Simulation summary

- anatase TiO2 (I41/amd), Mg on Ti's site, charge -2, atom: Ti with 6 O at 1.87 to 2.04 Å, 3.0 Å from the defect: HSE06 ΔSCF on r2SCAN geometries (remark: such values missed their lab check, which had only other elements) core-level Ti 2p binding-energy shift (relative to the perfect crystal) -0.33 eV
- m-phase HfO2(010) film between TiN(001) contacts, Ti atom (bonded to 6 N at 1.90 to 2.33 Å; bonded to the added N; in the electrode's outer plane) at N on O's site (2.1 Å into the monoclinic HfO2(010) from the electrode's outer plane) in a stack: PBEsol ΔSCF on r2SCAN geometries (remark: atoms' shifts narrowly missed their lab check; one small model of the interface; the stack has a lower, rebuilt form; includes a wider rearrangement of the stack; atoms move off their sites) core-level Ti 2p binding-energy shift (relative to the same atom without the defect) 0.34 eV, initial-state part of the Ti 2p shift (relative to the same atom without the defect) 0.09 eV, final-state (screening) part of the Ti 2p shift (relative to the same atom without the defect) 0.25 eV